## Cd2Mn3Te5 (Cm, monoclinic)
PBEsol results
remark: not the ground state
a: 7.802 angstrom
length of lattice vector b: 4.505 angstrom
cell length c: 18.34 angstrom

## TiNbSi4 (Amm2, orthorhombic), germanium-for-silicon substitution (site 4 of 4), with 12.5% germanium
PBEsol results
a: 3.596 angstrom
length of lattice vector b: 3.542 angstrom
cell length c: 13.64 angstrom
mean distance between the dopant and its 8 nearest neighbours: 2.608 angstrom
ΔV_atom/V_atom: 1.504 %

## ScAlN2 (C2/m), under +1% of biaxial strain in the (11-20) plane ({110} on the underlying cubic axes)
PBE results
a: 5.349 angstrom
length of lattice vector b: 3.043 angstrom
cell length c: 5.300 angstrom

## rutile HfO2 (P42/mnm)
PBEsol results
a: 4.830 angstrom
cell length c: 3.210 angstrom
density ρ: 9.335 g cm⁻³
mean nearest-neighbour (NN) spacing: 2.084 angstrom
shortest nearest-neighbor distance: 2.084 angstrom
observed: HfO2 (phase not stated): density = 10.108 g/cm³ (X-ray diffraction)

## B1 rubidium fluoride, oxygen-for-fluorine substitution, on 1 of 16 sublattice sites
PBEsol results
a: 5.616 angstrom
mean distance between the dopant and its 6 nearest neighbours: 2.838 angstrom
ΔV_atom/V_atom: 0.370 %

## antifluorite dilithium selenide (Fm-3m, cubic), iodine-for-selenium substitution, on 1 of 16 sublattice sites
r2SCAN results
a: 6.025 angstrom
mean distance between the dopant and its 8 nearest neighbours: 2.905 angstrom
ΔV_atom/V_atom: 2.000 %

## La2Pd3IrGe4 (P4mm, tetragonal)
PBE results
a: 4.419 angstrom
cell length c: 10.07 angstrom

## GeSiO4 (Cmmm, orthorhombic)
r2SCAN results
a: 6.048 angstrom
length of lattice vector b: 6.113 angstrom
cell length c: 2.776 angstrom
density ρ: 5.331 g cm⁻³
mean nearest-neighbour (NN) spacing: 1.804 angstrom
shortest nearest-neighbor distance: 1.794 angstrom

## SiGe7 (P3m1, trigonal), aluminum-for-germanium substitution (site 5 of 7), on 1 of 28 sublattice sites
PBEsol results
a: 3.987 angstrom
cell length c: 13.12 angstrom
mean distance between the dopant and its 4 nearest neighbours: 2.449 angstrom
ΔV_atom/V_atom: 0.171 %

## 211 MAX phase Nb2AlC
PBEsol results
a: 3.087 angstrom
cell length c: 13.84 angstrom
density ρ: 6.537 g cm⁻³
mean nearest-neighbour (NN) spacing: 2.338 angstrom
shortest nearest-neighbor distance: 2.166 angstrom
observed: a = 3.1, c = 13.8 Å (MAX phase), density = 6.34 g/cm³ (polycrystal)

## orthorhombic dicalcium germanide, arsenic-for-germanium substitution, with 25% arsenic
r2SCAN results
a: 7.649 angstrom
length of lattice vector b: 4.801 angstrom
cell length c: 9.096 angstrom
mean distance between the dopant and its 9 nearest neighbours: 3.226 angstrom
ΔV_atom/V_atom: -0.096 %

## defect chalcopyrite CdGa2S4 (I-4), Br substituting for S, 1 in 20
PBEsol results
a: 5.582 angstrom
cell length c: 10.26 angstrom
mean distance between the dopant and its 3 nearest neighbours: 2.648 angstrom
ΔV_atom/V_atom: 2.936 %

## TaCrC2 (P-6m2)
PBE results
a: 3.578 angstrom
cell length c: 4.224 angstrom
density ρ: 9.110 g cm⁻³
mean nearest-neighbour (NN) spacing: 2.066 angstrom
shortest nearest-neighbor distance: 2.066 angstrom

## Nb2VN3 (P-6m2, hexagonal)
PBE results
a: 2.901 angstrom
cell length c: 8.413 angstrom

## Ru2RhPt (Pmm2, orthorhombic)
PBEsol results
a: 2.711 angstrom
length of lattice vector b: 4.337 angstrom
cell length c: 4.692 angstrom

## Co3Si (P63/mmc), Fe substituting for Co, 1 in 18
PBEsol results
a: 4.899 angstrom
cell length c: 3.909 angstrom
mean distance between the dopant and its 12 nearest neighbours: 2.436 angstrom
ΔV_atom/V_atom: 0.424 %

## SrCd2PAs (P4mm, tetragonal), silver-for-cadmium substitution, with 25% silver
PBEsol results
a: 4.289 angstrom
cell length c: 7.160 angstrom
mean distance between the dopant and its 8 nearest neighbours: 2.853 angstrom
ΔV_atom/V_atom: -2.583 %

## Ba2ZnTeO6 (Fm-3m, cubic), antimony-for-zinc substitution, on 1 of 4 sublattice sites
PBEsol results
a: 8.253 angstrom
mean distance between the dopant and its 6 nearest neighbours: 2.143 angstrom
ΔV_atom/V_atom: 4.155 %

## GeSi3O8 (Pmmm, orthorhombic)
PBEsol results
a: 2.734 angstrom
length of lattice vector b: 6.004 angstrom
cell length c: 6.033 angstrom

## B6N3AsP2 (Cm, monoclinic), tin-for-phosphorus substitution (site 2 of 2), on 1 of 4 sublattice sites
PBEsol results
a: 15.53 angstrom
length of lattice vector b: 2.878 angstrom
cell length c: 4.946 angstrom
mean distance between the dopant and its 4 nearest neighbours: 2.109 angstrom
ΔV_atom/V_atom: 4.225 %

## RbLiO (P63/mmc, hexagonal), mercury-for-lithium substitution, on 1 of 8 sublattice sites
LDA results
a: 3.504 angstrom
cell length c: 8.792 angstrom
mean distance between the dopant and its 3 nearest neighbours: 2.308 angstrom
ΔV_atom/V_atom: 8.832 %

## Pb4TeSe3 (C2/m, monoclinic)
r2SCAN results
a: 7.676 angstrom
length of lattice vector b: 4.432 angstrom
cell length c: 14.69 angstrom
density ρ: 8.052 g cm⁻³
mean nearest-neighbour (NN) spacing: 3.115 angstrom
average bond length from Te to its 6 closest atoms: 3.236 angstrom

## FeNbSe4 (Cm, monoclinic)
PBE+D3(BJ) results
a: 12.65 angstrom
length of lattice vector b: 3.376 angstrom
cell length c: 5.571 angstrom
density ρ: 6.555 g cm⁻³
mean nearest-neighbour (NN) spacing: 2.439 angstrom
angle β between the conventional lattice vectors a and c: 98.44 degrees

## LiAgTa2Te6 (C2/m, monoclinic)
PBEsol results
a: 15.27 angstrom
length of lattice vector b: 3.658 angstrom
cell length c: 8.840 angstrom